Calculated properties

When the (100) surface of MgHfBi in P4/nmm (8.7 Å film) is calculated with HISS+SOC, the computed band gap is 0.00 eV.

When a (11-20)-oriented surface of Fe3Co2Ni in P3m1, trigonal (film 4.9 angstroms in thickness) is calculated with HISS (remark: not the ground state), the largest spin moment on one atom is 3.364 μB.

When the (110) surface of NbMo3 in Fm-3m (11.2 Å film) is calculated with HSE12s (remark: doubtful), the density of states within about 0.2 eV of the Fermi level is 0.618 states/eV per atom.

When a (001)-oriented surface of Ba2PdO3 in Immm, orthorhombic (film 19.8 angstroms in thickness) is calculated with DFT (PBEsol), the surface energy is 0.47 J/m².

We ran hybrid DFT (HSE06) on KGeO6I in P312, trigonal and found that its computed smallest direct gap is 4.900 eV.

When the Cd_Mo defect in cubic perovskite BaMoO3 in Pm-3m, cubic (on 1 of 8 sublattice sites) is calculated with DFT (r2SCAN), the lattice constant a is 4.070 Å, the mean distance from the doped site to its 6 nearest neighbours is 2.176 Å and the change in volume per atom is 2.429 %.

When Y4HfN5 in I4/m, tetragonal is calculated with DFT (PBEsol), the density of states within about 0.2 eV of the Fermi level is 0.137 states/eV per atom, the shear modulus (Hill average) is 142.7 GPa, the Young's modulus (Hill average) is 342.8 GPa, the elastic constant C11 is 389.9 GPa, the elastic constant C12 is 95.64 GPa and the elastic constant C13 is 87.51 GPa.

We ran vdW-DF3-opt2 on Pb substituting for Sb (site 1 of 3) in Au5Sb3 in Pmm2 (1 in 12) (remark: doubtful: it includes the strain energy of another functional's geometry) and found that its substitution energy is 0.10 eV.

We ran hybrid DFT (HSE06) on a (11-20)-oriented surface of Ta2Nb2CN3 in P-3m1, trigonal (film 7.7 angstroms in thickness) and found that its density of states within about 0.2 eV of the Fermi level is 0.340 states/eV per atom.

When the Pd_Ni defect in Ni2VPO7 in Cm, monoclinic (on 1 of 6 sublattice sites) is calculated with hybrid DFT (HSE06) (remark: doubtful: a missing or small moment may come from starting with too little spin, or none), the substitution energy is 2.95 eV.

When a (100)-oriented surface of SrAuP in I41md, tetragonal (film 4.3 angstroms in thickness) is calculated with DFT (PBEsol), the electron affinity is 1.81 eV.

When the neutral Al_C defect (next to 1 Al and 3 W) in WAlC2 in P3m1, trigonal (supercell size: 36 atoms) is calculated with DFT (PBEsol), the density of states within about 0.4 eV of the Fermi level is 0.332 states/eV per atom.

We ran HSEsol+SOC on a (110)-oriented surface of IrRh2Pt in P4/mmm, tetragonal (film 5.7 angstroms in thickness) and found that its density of states within about 0.2 eV of the Fermi level is 0.930 states/eV per atom.

Experiment gives AlN (wurtzite, P63mc) a band gap of 6.23 eV. When AlN in Fm-3m, cubic is calculated with B1WC, the computed widest gap near the Fermi level is 6.003 eV and the computed gap between filled and empty levels is 6.003 eV.

We ran r2SCAN+rVV10 on the neutral V_Ni defect in Ca3Ni4Sn4 in I-43m, cubic (relative to the pure elements, supercell of 33 atoms) and found that its formation energy is 0.87 eV.

We ran hybrid DFT (HSE06) on the (101) surface of La3W2N6 in I4/mmm (3.9 Å film) and found that its work function is 2.11 eV.

When Ba2Pd6GeAs in R-3m is calculated with DFT (PBEsol), the formation energy is -0.63 eV per atom.

When the (100) surface of GdPtSi in I41md (8.2 Å film) is calculated with DFT (r2SCAN), the work function is 3.67 eV.

We ran DFT (PBEsol) on Sn substituting for In (site 2 of 8) in In8N5As3 in P3m1 (1 in 24) and found that its density of states within about 0.4 eV of the Fermi level is 0.153 states/eV per atom.

When a (10-10)-oriented surface of Mn3Cu4Ge2 in P-62m, hexagonal (film 6.0 angstroms in thickness) is calculated with DFT (PBEsol), the work function is 4.49 eV.

When the Sn_Sc defect (site 2 of 2) in cubic Sc2O3 in Ia-3, cubic (on 1 of 16 sublattice sites) is calculated with MGGAC, the net spin moment of the cell is 0.998 μB and the largest spin moment on one atom is 0.409 μB.

We ran hybrid DFT (HSE06) on the Zn_Zr defect in Zr2Si in I4/mcm, tetragonal (on 1 of 16 sublattice sites) and found that its density of states within about 0.4 eV of the Fermi level is 0.475 states/eV per atom.

When a (010)-oriented surface of Ta5Mo3 in C2/m, monoclinic (film 8.0 angstroms in thickness) is calculated with DFT (LDA) (remark: doubtful: it includes the strain energy of another functional's geometry), the surface energy is 3.61 J/m².

We ran DFT (PBEsol) on a (0001) film of Au2In3 (about 13 Å thick, with palladium in place of the outermost indium) and found that its work function is 4.72 eV.

We ran vdW-DF-cx on a sheet of InBi2Te4 in R-3m, rhombohedral (1-layer) and found that its work function is 4.75 eV.

When ScZn2Ga in P4/mmm, tetragonal is calculated with DFT (PBEsol), the bulk modulus is 89 GPa.

We ran BEEF-vdW on YNi4Cd in F-43m, cubic and found that its volume is 14.8 Å³ per atom.

When a (10-10)-oriented surface of FeAl6Si2 in P-62m, hexagonal (film 17.3 angstroms in thickness) is calculated with DFT (LDA) (remark: doubtful: it includes the strain energy of another functional's geometry), the surface energy is 1.02 J/m².

We ran DFT (LDA) on K4NiPdTe4 in C2/m (remark: doubtful: it includes the strain energy of another functional's geometry) and found that its energy of mixing from K2PdTe2 and K2NiTe2 in the Immm structure is -0.700 meV/atom.

We ran BEEF-vdW on LuWO4 in C2/c, monoclinic (remark: doubtful: it includes the strain energy of another functional's geometry) and found that its formation energy is -2.66 eV per atom.

We ran DFT (PBEsol) on the B_C defect (site 1 of 2) in Ti4C3As in P63/mmc, hexagonal (x_B = 5.56%) and found that its density of states within about 0.4 eV of the Fermi level is 0.359 states/eV per atom.

We ran DFT (r2SCAN) on V substituting for Si in SiN2 in Pa-3 (1 in 16) and found that its computed widest gap near the Fermi level is 2.316 eV.